{"formula": "orthorhombic SrCaGd2O5", "sg": "Cmcm, No. 63", "xc": "DFT-PBE", "volume [Å³ per atom]": 15.5}
{"formula": "Co4OBr6", "sg": "F-43m", "xc": "r²SCAN+U", "volume [Å³ per atom]": 26.7}